compound	case	functional	net spin magnetization summed over all Si sites [electrons]	net spin magnetization summed over all Te sites [electrons]
Si	complex of Te at a substitutional site and a monovacancy, +1 charge state, S = 1/2, symmetry close to Cs	DD-PBE0 on HSE06 geometries	0.99	0.01